DFT results

ZnSe (F-43m), Cu on Zn's site at the perfect screw dislocation, Burgers vector 1/2⟨110⟩, line along ⟨110⟩, lowest core structure found, one defect per 16.0 Å of line / HSE06 on r2SCAN geometries (remark: not checked against measurements) / stable q (core site, EF − EV = Eg/2) -1 e / thermodynamically stable defect charge state in bulk, midgap Fermi level -1 e / (+2/0) transition level above the bulk valence band maximum for the defect at the dislocation core 0.36 eV / (0/-1) transition level above the bulk valence band maximum for the defect at the dislocation core 0.83 eV / Fermi level above the bulk VBM at which the defect in the bulk changes between charge states 0 and -1 0.64 eV
cubic Si (Fd-3m, No. 227), Ni_Si at the perfect screw dislocation, Burgers vector 1/2⟨110⟩, line along ⟨110⟩, core structure: glide set, reconstructed with a double period, one defect per 15.4 Å of line / HSE06 on r2SCAN geometries (remark: not checked against measurements) / stable q (core site, EF − EV = Eg/2) 0.00 e / thermodynamically stable defect charge state in bulk, midgap Fermi level -1 e / Fermi level above the bulk VBM at which the defect in the bulk changes between charge states +1 and 0 0.12 eV / Fermi level above the bulk VBM at which the defect in the bulk changes between charge states 0 and -1 0.57 eV / Fermi level above the bulk VBM at which the defect in the bulk changes between charge states -1 and -2 1.09 eV